Simulation summary

Calculations on orthorhombic Si8CGe7 in Amm2, #38 (+2% uniaxial strain along [100]) with r2SCAN yield a unit-cell parameter a of 3.898 Å, a unit-cell edge length b of 15.23 Å, a lattice parameter c of 10.71 Å, a crystallographic density Dx of 3.892 g/cc, a mean nearest-neighbor separation of 2.277 Å and a shortest Si–neighbor distance in the first coordination shell of 1.938 Å. Calculations on NaLi2CuO2 in I4mm (-3% biaxial strain in the (001) plane) with PBEsol yield a unit-cell parameter a of 3.507 Å, a lattice parameter c of 10.86 Å, a crystallographic density Dx of 3.293 g/cc, a mean nearest-neighbor separation of 1.930 Å, a shortest Cu–neighbor distance in the first coordination shell of 1.785 Å and a maximum distance from Cu to its first-shell neighbors of 1.830 Å. With PBE, we obtain for CaLaTi2O6 in Fm-3m (at 3 GPa) a unit-cell parameter a of 7.808 Å, a crystallographic density Dx of 5.172 g/cc, a mean nearest-neighbor separation of 2.114 Å, a shortest O–neighbor distance in the first coordination shell of 1.952 Å, a maximum distance from O to its first-shell neighbors of 1.952 Å and a volumetric change of -1.593 %. Calculations on Ge8SSe7 in Pm (-2.4% biaxial strain in the (001) plane) with rev-vdW-DF2 yield a unit-cell parameter a of 4.287 Å, a unit-cell edge length b of 7.543 Å, a lattice parameter c of 11.06 Å, a crystallographic density Dx of 5.414 g/cc, a mean nearest-neighbor separation of 2.548 Å and a shortest S–neighbor distance in the first coordination shell of 2.458 Å.